DFT results

Calculations on the etch step *NiBr + *Br → NiBr2(g) (the Ni is an adatom, and takes Br from the terrace) on Ni(111) with 1.2 Br per nm² on its terrace (0.83 nm² cell) with r²SCAN+rVV10 (remark: not checked against measurements; a higher saddle may lie on the way) yield an activation barrier of 0.09 eV and a reverse barrier (from the adsorbed products) of 0.19 eV.
Calculations on ZnO in P63mc (wurtzite structure, in compression along [2-1-10], other stresses relaxed) with DFT (PBEsol) yield a true compressive stress (at 12% compressive strain) of 16.7 GPa.